DFT results

crystal & space group & theory & lattice constant a [Å] & lattice constant c [Å] & density [g/cm³] & mean distance to the nearest neighbour [Å] \\
\hline
AlSiP & P3m1 & r2SCAN & 3.864 & 9.530 & 2.319 & 2.338 \\